compound; case; theory; remark; result
amorphous HfO2 with 6.7 OH per 100 Å² of surface; "reaction O-H* + Y(MeCp)3 → O-Y(MeCp)2* + MeCpH (Y(MeCp)3 = tris(methylcyclopentadienyl)yttrium) at a full inhibitor layer of aniline (bound by aniline + OH* → C6H6N* + H2O; 4.2 per nm²), less one molecule per cell,, 1.19 nm² surface unit cell, gas-phase pressure of 10 Pa"; transition-state theory on HSE06-D3(BJ)//r²SCAN+rVV10; "not checked against measurements; a surface atom is drawn up, over an unknown barrier; an unconfirmed saddle; one patch of a glass that a learned potential made; with estimated vibrations"; "log10 of the net rate per site in s⁻¹, ignoring competing reactions (150 °C) -21.8; log10 of the net rate per site in s⁻¹, ignoring competing reactions (250 °C) -18.3; log10 of the net rate per site in s⁻¹, ignoring competing reactions (350 °C) -15.8"
NH2-covered SiO2(101) in the α-cristobalite phase with an areal density of 4.9 NH2/nm²; reaction Mo(CO)6 → MoC6O6(NH2)* (in which the surface's Si-N bond parts, with what it took from the surface in brackets), 1.63 nm² supercell; optB88-vdW//r²SCAN+rVV10; "not checked against measurements; the slab has a lower form; the surface is metastable, as it has a lower form"; reaction energy (from the separated reactants to the adsorbed products) -0.48 eV
TiN(100) (clean surface); inhibitor layer of phenylphosphonic acid (bound by PhPO3H2 → PC6H6O3* + ½ H2), 1.78 nm² supercell; r²SCAN+rVV10; "this method missed its lab check on layers' densities and losses; its electronic state is in doubt"; saturation coverage (until sites run out or further molecules gain over 2.0 eV less than the first) 4.5 molecules per nm²